[r2SCAN] silicon carbide (#216), 1/2[1-10](111) slip, shuffle set, 3% compressive strain normal to the slip plane, including work against the constant normal stress: slip vector length = 3.080 Å
[r2SCAN] boron nitride (#216), 1/6[11-2](111) slip, slip between the closely spaced atomic planes (glide set): slip vector length = 1.474 Å
[r2SCAN] Os (P63/mmc), slip by 1/3[-12-10] on (10-11): slip vector length = 2.738 Å
[r2SCAN] rhenium (#194), 1/3[1-100](0001) slip, 2% in-plane biaxial compression: slip vector length = 1.561 Å
[r2SCAN] HfN (Fm-3m), slip by 1/2[1-10] on (110), under 3% compressive strain along the plane's normal, counting the work against that constant stress: slip vector length = 3.200 Å
[r2SCAN] GaP (F-43m), slip by 1/2[1-10] on (111), in the glide set: slip vector length = 3.855 Å
[r2SCAN] cadmium (#194), 1/3[1-100](0001) slip: slip vector length = 1.710 Å